First-principles data

HISS run on O-vacancy defect near the interface between SiO2 and Si(110), layer: amorphous SiO2, distance from interface 2: 4.7 Å, bonded atoms: 2 Si (remark: one site in one model; one charge is only metastable; the same calculation in HSE06 missed its lab check) finished: trap energy E_T − E_V for the +2/0 transition, referenced to the Si valence band = -0.79 eV, trap energy E_T − E_V for the +1/0 transition, referenced to the Si valence band = -2.33 eV
HSE run on O vacancy near the interfaces of HfO2 over SiO2 on Si(001), interface 4 (bottom Si(001) face against a-SiO2), d = 2.6 Å into the SiO2, site bonded to 2 Si atoms (remark: one site in one model; one charge is only metastable; includes a wider rearrangement of the stack; not converged with the cell's size; this method missed its lab check) finished: trap energy E_T − E_V for the +1/0 transition, referenced to the Si valence band = -1.07 eV, (+1/0) charge transition level below the CBM of Si = 2.19 eV, thermodynamic charge-state transition energy (+1/0) measured from the valence band top of amorphous HfO2 = 2.15 eV, E_C − E_t (+1/0, a-HfO2) = 3.40 eV, thermodynamic charge-state transition energy (+1/0) measured from the valence band top of amorphous SiO2 = 2.74 eV, E_C − E_t (+1/0, a-SiO2) = 4.73 eV
HSE run on O-vacancy defect near the interface between Si4O5N2 and Si(001), layer: amorphous Si4O5N2, distance from interface 2: 2.7 Å, bonded atoms: 2 Si (remark: one site in one model; one charge is only metastable; a lower state of another sort isn't counted; this method missed its lab check) finished: trap energy E_T − E_V for the +2/+1 transition, referenced to the Si valence band = -0.36 eV, (+2/+1) charge transition level below the CBM of Si = 1.49 eV, thermodynamic charge-state transition energy (+2/+1) measured from the valence band top of amorphous Si4O5N2 = 1.93 eV, E_C − E_t (+2/+1, a-Si4O5N2) = 4.07 eV, trap energy E_T − E_V for the +2/0 transition, referenced to the Si valence band = -0.48 eV, (+2/0) charge transition level below the CBM of Si = 1.61 eV
r²SCAN run on interstitial H near the interfaces of the Si(001)/SiO2/Hf0.5Zr0.5O2 stack, 6.5 Å into the Si from interface 1, the upper (001) face of Si against SiO2, bonded to 2 Si at charge +1, bonded to 1 Si at charge -1 (remark: one site in one model; its depth differs with its charge; the same calculation in HSE06 missed its lab check) finished: trap energy E_T − E_V for the +1/-1 transition, referenced to the Si valence band = 0.56 eV